Relaxed structures from a DFT study of Si on Ga's site at the P core of the 30° Shockley partial in GaP (F-43m)

They can include metastable forms and reference structures, such as a clean host or a free molecule. Learned potentials proposed many of the starting structures, and made any amorphous part.

The defect in the dipole's cell (Ga287P288Si, charge +1), relaxed in r2SCAN:
576
Lattice="20.6184 -18.908 0.9328 19.5518 18.908 -0.8187 0 0 15.4207" pbc="T T T"
P 12.016 9.044 -0.344
Ga 27.645 9.814 -0.279
P 16.533 5.894 -0.174
Ga 25.448 6.677 -0.198
P 18.741 9.033 -0.156
P 25.425 9.047 -0.202
Ga 14.261 9.824 -0.223
Ga 20.968 9.814 -0.151
P 14.288 12.19 -0.198
P 21.073 2.745 -0.067
Ga 16.598 3.537 -0.11
Ga 23.291 3.533 -0.092
P 23.229 5.895 -0.146
Ga 18.766 6.673 -0.144
P 20.974 12.175 -0.117
Ga 16.53 12.971 -0.126
Ga 23.19 12.962 -0.145
P 23.207 15.32 -0.071
Ga 21.184 0.386 0.045
P 16.592 15.332 -0.042
Ga 18.831 16.134 -0.017
P 12.466 -0.455 0.142
Ga 14.627 0.391 0.053
Ga 25.829 -2.749 0.23
Ga 12.516 -2.818 0.275
P 28.168 -6.672 0.388
P 30.426 -3.45 0.388
Si 10.31 -6.027 0.458
Ga 30.409 -5.837 0.48
P 10.335 -3.789 0.459
P 8.141 -6.714 0.564
Ga 5.852 -2.784 0.69
Ga 32.694 -2.702 0.826
P 5.909 -0.413 0.825
Ga 3.757 0.427 0.93
P 39.644 -0.406 1.061
Ga 37.438 0.396 1.119
P 32.869 -0.355 1.229
P 4.06 2.773 1.156
Ga 6.331 3.537 1.218
P 6.386 5.9 1.319
Ga 33.164 3.6 1.442
P 33.2 5.953 1.478
Ga 8.639 6.661 1.5
P 9.226 -0.628 1.616
P 10.985 2.69 1.625
P 30.953 2.885 1.609
Ga 28.757 6.715 1.61
P 28.74 9.068 1.636
Ga 10.895 9.859 1.559
Ga 13.214 3.529 1.734
P 13.162 5.89 1.659
P 26.558 5.9 1.722
Ga 15.402 6.677 1.739
P 15.387 9.039 1.717
Ga 24.303 9.809 1.737
P 17.725 2.748 1.841
P 24.406 2.746 1.839
Ga 19.951 3.531 1.849
Ga 26.615 3.534 1.775
P 19.887 5.889 1.792
Ga 22.111 6.67 1.783
P 22.084 9.031 1.771
Ga 17.623 9.821 1.769
P 17.64 12.182 1.803
P 24.312 12.168 1.755
Ga 19.869 12.97 1.821
P 28.887 -0.393 1.882
Ga 24.536 0.386 1.936
P 19.917 15.331 1.903
Ga 22.139 16.134 1.886
P 15.651 -0.397 2.034
P 22.323 -0.404 1.973
Ga 11.309 0.371 1.998
Ga 17.865 0.395 1.991
P 18.011 -16.142 2.121
Ga 20.233 -15.344 2.09
P 20.233 -3.543 2.107
Ga 15.787 -2.751 2.132
Ga 22.46 -2.761 2.109
P 20.295 -12.983 2.165
Ga 15.865 -12.185 2.222
Ga 22.527 -12.197 2.175
P 15.869 -9.827 2.247
P 22.549 -9.835 2.203
Ga 24.786 -9.054 2.246
Ga 18.091 -9.045 2.203
P 18.065 -6.685 2.188
P 24.777 -6.691 2.22
Ga 13.622 -5.906 2.242
Ga 20.292 -5.901 2.172
P 13.574 -3.555 2.227
P 26.973 -3.538 2.198
Ga 29.206 -2.712 2.239
Ga 30.94 0.626 2.241
Ga 11.407 -9.091 2.349
P 11.369 -6.702 2.337
Ga 27.015 -5.899 2.289
Ga 9.173 -2.901 2.332
P 29.28 -9.866 2.392
P 31.534 -6.668 2.443
Ga 6.968 -5.945 2.53
P 6.962 -3.603 2.567
Ga 7.214 0.382 2.636
Ga 33.787 -5.911 2.652
P 33.839 -3.549 2.735
Ga 36.103 -2.777 2.827
P 2.733 -0.407 2.862
Ga 0.532 0.405 2.919
P 36.339 -0.417 3.029
Ga 34.145 0.362 3.126
P 7.503 2.702 3.133
P 34.248 2.756 3.327
Ga 32.091 6.729 3.418
Ga 9.781 3.444 3.479
Ga 29.886 3.692 3.547
P 9.775 5.833 3.459
P 29.857 6.019 3.539
P 12.016 9.042 3.512
Ga 12.014 6.664 3.561
Ga 14.259 9.828 3.633
Ga 27.626 9.825 3.583
P 14.352 2.744 3.704
P 27.727 2.756 3.696
Ga 16.591 3.531 3.749
P 16.53 5.89 3.682
P 23.229 5.889 3.708
Ga 18.763 6.672 3.712
Ga 25.445 6.676 3.657
P 18.744 9.033 3.697
P 25.414 9.036 3.654
Ga 20.972 9.818 3.703
P 14.28 12.195 3.66
P 20.989 12.181 3.733
Ga 16.522 12.972 3.733
Ga 23.213 12.971 3.707
Ga 27.802 0.371 3.826
P 21.075 2.743 3.786
Ga 23.29 3.528 3.761
P 16.575 15.333 3.823
P 23.253 15.335 3.781
Ga 18.811 16.132 3.843
P 19.003 -0.402 3.91
P 25.605 -0.406 3.903
Ga 14.479 0.396 3.934
Ga 21.212 0.387 3.891
P 21.332 -16.137 4.012
Ga 23.57 -15.339 4.023
Ga 19.117 -2.758 4.025
P 12.233 -0.414 4.043
Ga 16.903 -15.349 4.066
P 16.961 -12.982 4.134
P 23.64 -12.98 4.106
Ga 19.183 -12.195 4.1
P 19.197 -9.832 4.129
Ga 21.427 -9.049 4.127
P 21.408 -6.689 4.109
Ga 16.943 -5.903 4.109
Ga 23.642 -5.909 4.133
P 23.587 -3.55 4.06
P 16.899 -3.546 4.056
Ga 12.444 -2.762 4.145
Ga 25.818 -2.757 4.092
Ga 25.884 -12.201 4.169
P 25.916 -9.835 4.187
Ga 14.758 -9.051 4.181
P 14.716 -6.695 4.166
P 28.172 -6.668 4.243
P 30.441 -3.446 4.239
P 12.537 -9.824 4.258
Ga 28.16 -9.046 4.293
Ga 10.238 -5.885 4.322
Ga 30.414 -5.834 4.333
P 10.225 -3.505 4.335
P 8.058 -6.726 4.433
Ga 5.924 -2.783 4.55
P 6.185 -0.422 4.638
Ga 32.731 -2.733 4.669
Ga 31.009 0.623 4.722
Ga 3.936 0.4 4.752
P 39.579 -0.407 4.933
Ga 37.378 0.4 5.003
P 4.09 2.76 5.001
P 33.06 -0.411 5.074
Ga 6.347 3.53 5.059
P 6.396 5.896 5.161
Ga 33.183 3.614 5.274
P 33.202 5.968 5.329
Ga 8.644 6.662 5.348
P 30.988 2.871 5.425
Ga 10.896 9.862 5.413
P 10.945 2.675 5.506
P 13.152 5.877 5.519
Ga 28.751 6.731 5.49
P 28.74 9.077 5.496
Ga 13.196 3.51 5.599
Ga 26.605 3.538 5.612
P 19.886 5.888 5.646
P 26.553 5.902 5.578
Ga 15.395 6.67 5.594
Ga 22.109 6.667 5.635
P 15.385 9.034 5.57
P 22.078 9.026 5.627
Ga 17.623 9.817 5.622
Ga 24.296 9.804 5.593
P 24.288 12.161 5.626
P 29.065 -0.342 5.727
P 17.73 2.748 5.693
P 24.398 2.744 5.695
Ga 19.954 3.53 5.703
P 17.644 12.178 5.653
Ga 19.874 12.969 5.67
P 19.924 15.331 5.747
Ga 22.146 16.137 5.726
P 15.673 -0.402 5.831
P 22.3 -0.408 5.843
Ga 17.879 0.394 5.812
Ga 24.504 0.384 5.817
Ga 20.222 -15.341 5.948
P 17.996 -16.139 5.981
P 20.29 -12.979 6.022
Ga 22.521 -12.189 6.032
P 18.053 -6.683 6.043
Ga 20.283 -5.903 6.028
P 13.577 -3.563 6.046
P 20.228 -3.545 5.968
Ga 15.783 -2.758 5.973
Ga 22.453 -2.763 5.968
Ga 11.176 0.371 6.047
Ga 15.866 -12.177 6.075
P 15.863 -9.819 6.104
P 22.548 -9.828 6.058
Ga 18.086 -9.042 6.06
Ga 24.787 -9.047 6.103
P 24.783 -6.683 6.075
Ga 13.614 -5.919 6.104
Ga 27.024 -5.886 6.143
P 26.995 -3.52 6.05
Ga 29.235 -2.679 6.087
P 29.282 -9.866 6.244
Ga 11.413 -9.078 6.195
P 11.405 -6.728 6.181
P 31.532 -6.666 6.3
Ga 6.943 -5.969 6.387
Ga 9.15 -2.881 6.387
Ga 33.783 -5.908 6.517
P 6.948 -3.624 6.46
P 33.827 -3.545 6.614
Ga 36.087 -2.764 6.694
P 2.764 -0.4 6.652
Ga 0.559 0.405 6.725
Ga 7.081 0.414 6.689
P 36.267 -0.399 6.926
Ga 34.056 0.425 7.048
P 7.462 2.74 7.012
P 9.156 -0.591 7.064
P 34.233 2.794 7.192
Ga 9.756 3.469 7.347
P 9.767 5.849 7.317
Ga 32.085 6.729 7.279
Ga 29.892 3.589 7.382
P 29.872 5.95 7.384
Ga 12.011 6.669 7.417
P 12.017 9.046 7.367
Ga 27.615 9.825 7.434
P 27.708 2.771 7.541
P 16.535 5.897 7.536
Ga 25.438 6.667 7.513
P 25.409 9.026 7.509
Ga 14.263 9.825 7.487
P 14.29 12.19 7.512
Ga 27.879 0.417 7.619
P 14.375 2.744 7.556
P 21.07 2.741 7.644
Ga 16.601 3.542 7.6
Ga 23.287 3.526 7.618
P 23.221 5.886 7.565
Ga 18.767 6.675 7.567
P 18.741 9.034 7.554
Ga 20.967 9.814 7.559
P 20.97 12.175 7.593
Ga 16.533 12.971 7.584
Ga 23.186 12.96 7.566
P 23.21 15.319 7.639
P 25.665 -0.395 7.73
P 16.593 15.332 7.668
Ga 18.832 16.134 7.694
P 18.965 -0.399 7.773
Ga 14.63 0.402 7.763
Ga 21.181 0.383 7.755
P 21.34 -16.138 7.857
Ga 16.901 -15.342 7.928
Ga 23.578 -15.341 7.866
P 16.884 -3.542 7.914
P 23.595 -3.545 7.912
Ga 19.103 -2.756 7.882
Ga 25.828 -2.749 7.94
P 12.474 -0.438 7.851
P 16.957 -12.977 7.991
P 23.643 -12.982 7.952
Ga 19.181 -12.192 7.958
Ga 25.889 -12.21 8.017
P 19.197 -9.83 7.984
P 25.917 -9.84 8.039
Ga 14.745 -9.047 8.041
Ga 21.427 -9.047 7.983
P 14.717 -6.688 8.034
P 21.408 -6.686 7.963
Ga 16.939 -5.901 7.973
Ga 23.644 -5.905 7.986
Ga 12.494 -2.8 7.988
P 12.522 -9.819 8.124
Ga 28.16 -9.05 8.146
P 28.169 -6.672 8.098
P 30.427 -3.45 8.098
Ga 10.31 -6.054 8.165
Ga 30.409 -5.836 8.191
P 10.348 -3.741 8.169
P 8.069 -6.741 8.28
Ga 5.857 -2.785 8.401
Ga 32.695 -2.701 8.536
P 5.906 -0.41 8.536
Ga 3.756 0.427 8.641
P 39.644 -0.406 8.771
Ga 37.439 0.397 8.829
P 32.869 -0.354 8.938
P 4.058 2.774 8.866
Ga 6.327 3.545 8.929
P 6.385 5.906 9.029
Ga 33.162 3.609 9.154
P 33.194 5.964 9.192
Ga 8.639 6.663 9.211
P 9.215 -0.597 9.328
P 10.987 2.7 9.336
P 30.952 2.886 9.318
Ga 28.756 6.723 9.318
P 28.741 9.072 9.338
Ga 10.896 9.86 9.269
Ga 13.216 3.534 9.444
P 13.163 5.894 9.37
P 26.558 5.898 9.432
Ga 15.403 6.68 9.449
P 15.388 9.041 9.428
Ga 24.297 9.808 9.443
P 24.405 2.744 9.549
Ga 26.614 3.534 9.485
P 19.885 5.888 9.503
Ga 22.108 6.668 9.493
P 22.079 9.028 9.483
Ga 17.624 9.822 9.48
P 17.642 12.183 9.516
P 24.294 12.167 9.475
Ga 19.872 12.97 9.535
P 28.888 -0.392 9.592
Ga 24.536 0.385 9.647
P 17.725 2.748 9.551
Ga 19.95 3.53 9.56
P 19.918 15.331 9.614
Ga 22.141 16.132 9.595
P 15.652 -0.398 9.743
P 22.322 -0.405 9.683
Ga 11.306 0.38 9.703
Ga 17.864 0.394 9.701
P 18.01 -16.141 9.83
Ga 20.233 -15.343 9.799
P 20.232 -3.544 9.817
Ga 15.781 -2.754 9.842
Ga 22.458 -2.762 9.82
P 20.295 -12.982 9.874
Ga 15.86 -12.18 9.933
Ga 22.526 -12.197 9.885
P 22.548 -9.835 9.912
Ga 18.085 -9.043 9.915
P 18.056 -6.684 9.901
P 24.776 -6.691 9.929
Ga 20.285 -5.902 9.884
P 13.574 -3.559 9.93
P 26.973 -3.538 9.908
Ga 29.206 -2.711 9.949
P 15.862 -9.822 9.958
Ga 24.785 -9.054 9.956
Ga 13.609 -5.916 9.974
Ga 27.014 -5.899 9.999
Ga 9.184 -2.883 10.013
Ga 30.941 0.626 9.951
P 29.281 -9.865 10.102
Ga 11.412 -9.075 10.083
P 11.402 -6.723 10.124
P 31.535 -6.668 10.153
Ga 6.95 -5.958 10.213
P 6.973 -3.608 10.272
Ga 7.213 0.396 10.341
Ga 33.788 -5.911 10.362
P 33.84 -3.548 10.445
Ga 36.104 -2.777 10.537
P 2.733 -0.408 10.574
Ga 0.533 0.404 10.629
P 36.339 -0.417 10.739
Ga 34.145 0.362 10.835
P 7.499 2.711 10.844
P 34.248 2.756 11.035
Ga 32.09 6.73 11.143
Ga 9.778 3.446 11.188
P 9.775 5.835 11.171
P 29.857 6.018 11.247
P 12.016 9.043 11.223
Ga 29.886 3.691 11.257
Ga 12.014 6.665 11.272
Ga 14.259 9.828 11.344
Ga 27.626 9.824 11.278
P 14.351 2.744 11.414
P 27.727 2.756 11.406
P 16.53 5.89 11.393
P 23.228 5.889 11.418
Ga 18.763 6.673 11.423
Ga 25.445 6.675 11.363
P 18.744 9.034 11.41
P 25.414 9.036 11.361
Ga 20.972 9.818 11.415
P 14.28 12.196 11.371
Ga 16.522 12.972 11.444
Ga 23.215 12.971 11.424
Ga 27.802 0.37 11.536
P 21.075 2.743 11.496
Ga 16.591 3.531 11.459
Ga 23.289 3.528 11.471
P 20.99 12.181 11.452
P 16.575 15.333 11.533
P 23.255 15.335 11.492
P 19.003 -0.402 11.621
P 25.605 -0.406 11.614
Ga 14.48 0.396 11.64
Ga 21.212 0.386 11.601
Ga 18.812 16.132 11.554
P 21.332 -16.137 11.721
Ga 23.57 -15.339 11.733
Ga 19.117 -2.758 11.736
P 12.234 -0.415 11.747
Ga 16.903 -15.349 11.775
P 16.961 -12.983 11.843
P 23.64 -12.98 11.816
Ga 19.183 -12.195 11.81
P 19.198 -9.832 11.837
Ga 21.427 -9.049 11.836
P 21.409 -6.689 11.817
Ga 16.945 -5.904 11.833
Ga 23.643 -5.909 11.842
P 23.587 -3.55 11.77
P 16.9 -3.547 11.766
Ga 12.444 -2.763 11.839
Ga 25.818 -2.757 11.803
Ga 25.883 -12.201 11.881
P 25.916 -9.834 11.898
Ga 14.757 -9.051 11.899
P 14.717 -6.695 11.896
P 30.442 -3.446 11.949
P 12.536 -9.823 11.99
Ga 28.16 -9.046 12.003
P 28.172 -6.668 11.952
Ga 10.238 -5.886 12.027
Ga 30.414 -5.834 12.043
P 10.224 -3.505 12.033
P 8.057 -6.726 12.127
Ga 5.927 -2.784 12.24
P 6.188 -0.422 12.343
Ga 32.732 -2.734 12.379
Ga 31.009 0.622 12.432
Ga 3.938 0.399 12.463
P 39.58 -0.407 12.644
Ga 37.378 0.399 12.713
P 4.09 2.76 12.711
P 33.061 -0.412 12.783
Ga 6.347 3.529 12.771
P 6.395 5.895 12.874
Ga 33.185 3.606 12.985
P 33.208 5.957 13.042
P 30.989 2.869 13.135
Ga 8.644 6.662 13.059
Ga 10.895 9.862 13.124
P 10.943 2.668 13.217
P 13.15 5.874 13.229
Ga 28.752 6.721 13.198
P 28.737 9.071 13.196
Ga 13.194 3.506 13.309
Ga 26.606 3.538 13.322
P 26.553 5.903 13.287
Ga 15.394 6.668 13.304
Ga 22.112 6.669 13.346
P 15.384 9.032 13.281
P 22.083 9.028 13.339
Ga 17.622 9.816 13.333
Ga 24.301 9.805 13.299
P 24.309 12.162 13.346
P 29.065 -0.343 13.438
P 17.73 2.748 13.403
P 24.398 2.746 13.405
Ga 19.954 3.531 13.413
P 19.888 5.889 13.357
P 17.642 12.178 13.365
Ga 19.872 12.969 13.382
Ga 22.146 16.139 13.434
P 15.672 -0.403 13.54
Ga 17.88 0.394 13.522
Ga 24.504 0.385 13.527
P 19.924 15.331 13.458
P 22.301 -0.407 13.554
P 17.997 -16.14 13.69
Ga 20.222 -15.342 13.658
P 20.291 -12.98 13.731
Ga 22.522 -12.19 13.742
Ga 20.291 -5.903 13.74
P 13.578 -3.562 13.747
P 20.23 -3.545 13.678
Ga 15.791 -2.757 13.681
Ga 22.455 -2.763 13.679
Ga 15.87 -12.183 13.786
P 15.87 -9.825 13.814
P 22.55 -9.829 13.768
Ga 18.092 -9.044 13.771
Ga 24.788 -9.047 13.813
P 18.065 -6.685 13.756
P 24.785 -6.683 13.785
Ga 13.624 -5.909 13.834
P 26.996 -3.52 13.761
Ga 29.235 -2.68 13.798
Ga 11.179 0.362 13.75
Ga 11.405 -9.091 13.928
Ga 27.025 -5.886 13.853
P 29.282 -9.866 13.955
P 11.366 -6.705 13.97
P 31.532 -6.666 14.01
Ga 6.963 -5.958 14.069
Ga 9.142 -2.9 14.067
Ga 33.782 -5.908 14.227
P 6.94 -3.621 14.166
P 33.827 -3.545 14.324
Ga 36.087 -2.765 14.404
P 2.765 -0.4 14.363
Ga 0.559 0.405 14.436
Ga 7.088 0.398 14.395
P 36.269 -0.401 14.636
P 7.466 2.727 14.721
P 9.165 -0.621 14.774
Ga 34.057 0.42 14.758
P 34.236 2.787 14.903
P 9.767 5.845 15.028
Ga 32.09 6.712 14.988
Ga 9.757 3.465 15.058
Ga 29.893 3.584 15.092
P 29.873 5.947 15.094
Ga 12.01 6.667 15.128
Ga 27.879 0.416 15.329
P 14.37 2.735 15.267
P 27.709 2.771 15.252
P 25.665 -0.395 15.44
P 18.967 -0.398 15.484
P 21.34 -16.138 15.567
Ga 16.903 -15.346 15.638
Ga 23.579 -15.342 15.576
P 16.886 -3.541 15.624
P 23.597 -3.544 15.623
Ga 19.107 -2.754 15.592
P 16.962 -12.981 15.702
P 23.644 -12.982 15.663
Ga 19.184 -12.195 15.668
Ga 25.889 -12.211 15.729
P 19.202 -9.832 15.694
Ga 21.431 -9.047 15.693
P 14.731 -6.695 15.743
P 21.414 -6.687 15.673
Ga 16.955 -5.899 15.682
Ga 23.648 -5.904 15.697
P 12.534 -9.833 15.833
P 25.917 -9.841 15.751
Ga 14.758 -9.056 15.751
Ga 28.16 -9.05 15.857
